We ran ωB97M-V//ωB97X-D3(BJ) on the gas-phase dissociation TaCl3(OMe)⁻ → TaCl2(OMe)⁻ + Cl (remark: not checked against measurements; spin-contaminated) and found that its dissociation energy at 0 K is 5.10 eV.
When the gas-phase dissociation GeH3(NEtMe)⁺ → GeH2(NEtMe)⁺ + H is calculated with ωB97M-V//ωB97X-D3(BJ) (remark: not checked against measurements), the dissociation energy at 0 K is 2.09 eV.
When gas-phase elimination of an atomic hydrogen anion from MoH₂Cl⁻ to leave MoHCl is calculated with ωB97M-V//ωB97X-D3(BJ) (remark: not checked against measurements), the dissociation energy at 0 K is 3.66 eV.
We ran ωB97M-V//ωB97X-D3(BJ) on the gas-phase dissociation SnMe(OMe)2⁻ → Sn(OMe)2 + CH3⁻ (remark: not checked against measurements) and found that its dissociation energy at 0 K is 3.18 eV.
We ran ωB97M-V//ωB97X-D3(BJ) on the gas-phase dissociation Ga(hfac)⁺ → Ga + hfac⁺ (rearranged) (hfac: hexafluoroacetylacetonato) (remark: not checked against measurements) and found that its dissociation energy at 0 K is 5.41 eV.
When the gas-phase dissociation GaCpMe⁺ → GaCp⁺ + CH3 is calculated with ωB97M-V//ωB97X-D3(BJ) (remark: not checked against measurements), the dissociation energy at 0 K is 3.06 eV.
We ran ωB97M-V//ωB97X-D3(BJ) on the gas-phase dissociation SiEt2Cl⁻ → SiEt2⁻ + Cl (remark: not checked against measurements) and found that its dissociation energy at 0 K is 4.98 eV.
When the gas-phase dissociation HfCl3(NHtBu)⁺ → HfCl2(NHtBu) + Cl⁺ is calculated with ωB97M-V//ωB97X-D3(BJ) (remark: not checked against measurements), the dissociation energy at 0 K is 9.55 eV.
When the gas-phase dissociation AlMeBr⁻ → AlMe + Br⁻ is calculated with ωB97M-V//ωB97X-D3(BJ) (remark: not checked against measurements), the dissociation energy at 0 K is 1.23 eV.
We ran ωB97M-V//ωB97X-D3(BJ) on gas-phase elimination of an atomic oxygen anion from VO₂F⁻ to leave VOF (remark: not checked against measurements; unsure, as CCSD(T) disagrees) and found that its dissociation energy at 0 K is 6.59 eV.
When gas-phase elimination of an atomic oxygen anion from SnOCl⁻ to leave SnCl is calculated with ωB97M-V//ωB97X-D3(BJ) (remark: not checked against measurements), the dissociation energy at 0 K is 5.07 eV.
We ran ωB97M-V//ωB97X-D3(BJ) on the gas-phase dissociation SiCpF3⁻ → SiCpF2⁻ (rearranged) + F (remark: not checked against measurements; the ion is at best metastable) and found that its dissociation energy at 0 K is 4.30 eV.
When the gas-phase H-loss channel [PHCl₂]⁺ → [PCl₂]⁺ + H is calculated with ωB97M-V//ωB97X-D3(BJ) (remark: not checked against measurements), the dissociation energy at 0 K is 1.92 eV.
When the breakup of the free Ta(OH)₃⁻ ion into separated Ta(OH)₂ and OH⁻ fragments is calculated with ωB97M-V//ωB97X-D3(BJ) (remark: not checked against measurements; a ground state's spin is unsure; the ion is at best metastable), the dissociation energy at 0 K is 3.41 eV.
We ran ωB97M-V//ωB97X-D3(BJ) on the gas-phase dissociation PH(NMe2)⁻ → P(NMe2) + H⁻ (remark: not checked against measurements) and found that its dissociation energy at 0 K is 3.07 eV.
When the gas-phase dissociation ZnMe(SMe)⁻ → Zn(SMe)⁻ + CH3 is calculated with ωB97M-V//ωB97X-D3(BJ) (remark: not checked against measurements; the ion is at best metastable), the dissociation energy at 0 K is 1.44 eV.
We ran ωB97M-V//ωB97X-D3(BJ) on the gas-phase dissociation BCl(NH2)⁻ → BCl⁻ + NH2 (remark: not checked against measurements) and found that its dissociation energy at 0 K is 4.86 eV.
We ran ωB97M-V//ωB97X-D3(BJ) on the gas-phase I-loss channel [YI₂]⁺ → [YI]⁺ + I (remark: not checked against measurements; includes a large, rough spin-orbit shift) and found that its dissociation energy at 0 K is 3.42 eV.
We ran ωB97M-V//ωB97X-D3(BJ) on the reaction Ta(SH)⁺(g) → Ta⁺(g) + SH(g) (remark: not checked against measurements; an atom's spin-orbit lowering may be too small) and found that its dissociation energy at 0 K is 3.64 eV.
When the gas-phase dissociation AuCl(PF3)⁺ → Au(PF3) + Cl⁺ is calculated with ωB97M-V//ωB97X-D3(BJ) (remark: not checked against measurements), the dissociation energy at 0 K is 7.31 eV.
When the gas-phase dissociation ZrCpMe3⁻ → ZrMe3 + Cp⁻ is calculated with ωB97M-V//ωB97X-D3(BJ) (remark: not checked against measurements), the dissociation energy at 0 K is 2.81 eV.
When the gas-phase dissociation WCp2H2⁻ → WCp2H + H⁻ is calculated with ωB97M-V//ωB97X-D3(BJ) (remark: not checked against measurements; the ion is at best metastable), the dissociation energy at 0 K is 1.54 eV.
We ran ωB97M-V//ωB97X-D3(BJ) on the gas-phase dissociation Ca(allyl)2⁻ → Ca(allyl) + allyl⁻ (remark: not checked against measurements) and found that its dissociation energy at 0 K is 2.30 eV.
When the gas-phase reaction OsO₃F⁻ → OsO₂F⁻ + O is calculated with ωB97M-V//ωB97X-D3(BJ) (remark: not checked against measurements), the dissociation energy at 0 K is 4.14 eV.
We ran ωB97M-V//ωB97X-D3(BJ) on loss of Cl⁺ from gas-phase ScCl₂(NCO)⁺ leaving neutral ScCl(NCO) (remark: not checked against measurements) and found that its dissociation energy at 0 K is 7.56 eV.
When loss of Cl⁺ from gas-phase ZrCl₂⁺ leaving neutral ZrCl is calculated with ωB97M-V//ωB97X-D3(BJ) (remark: not checked against measurements; a ground state's spin is unsure), the dissociation energy at 0 K is 11.14 eV.
When the gas-phase dissociation SiH3(iPr-amd)⁺ (rearranged) → SiH3⁺ + iPr-amd (iPr-amd: N,N'-diisopropylacetamidinato) is calculated with ωB97M-V//ωB97X-D3(BJ) (remark: not checked against measurements), the dissociation energy at 0 K is 4.78 eV.
When the gas-phase dissociation AlMe2(NMe2)⁻ → AlMe(NMe2)⁻ + CH3 is calculated with ωB97M-V//ωB97X-D3(BJ) (remark: not checked against measurements; the ion is at best metastable), the dissociation energy at 0 K is 2.30 eV.
When the gas-phase dissociation TaF3Cl⁺ → TaF3⁺ + Cl is calculated with ωB97M-V//ωB97X-D3(BJ) (remark: not checked against measurements), the dissociation energy at 0 K is 4.82 eV.
When the gas-phase dissociation PhCOOH⁺ → C7H5O (SMILES O=[C]c1ccccc1) + OH⁺ (parent molecule: benzoic acid) is calculated with ωB97M-V//ωB97X-D3(BJ) (remark: not checked against measurements), the dissociation energy at 0 K is 8.37 eV.
When the gas-phase dissociation [(TaF5)2]⁻ → TaF5⁻ + TaF5 is calculated with ωB97M-V//ωB97X-D3(BJ) (remark: not checked against measurements), the dissociation energy at 0 K is 2.06 eV.
We ran ωB97M-V//ωB97X-D3(BJ) on IrI⁺ → Ir⁺ + I in the gas phase (remark: not checked against measurements; includes a large, rough spin-orbit shift; a ground state's spin is unsure; the ion may have a lower form) and found that its dissociation energy at 0 K is 2.79 eV.